{"compound": "rhombohedral Al2NP", "space_group": "R3m", "system": "+2.4% biaxial strain parallel to (0001), zero out-of-plane strain", "method": "vdW-DF-cx", "remark": "without LO-TO splitting", "highest zone-center phonon frequency [cm⁻¹]": 617}
{"compound": "monoclinic HfZr6GeO16", "space_group": "C2", "method": "MACE-MPA-0 (machine-learned potential)", "remark": "without LO-TO splitting", "highest zone-center phonon frequency [cm⁻¹]": 722}
{"compound": "1T-TaSe2", "space_group": "P-3m1", "system": "-3% biaxial strain in the (0001) plane", "method": "DFT-LDA", "remark": "without LO-TO splitting", "highest zone-center phonon frequency [cm⁻¹]": 280}
{"compound": "cubic tungstia", "method": "DFT (PBE)", "remark": "without LO-TO splitting", "highest zone-center phonon frequency [cm⁻¹]": 569}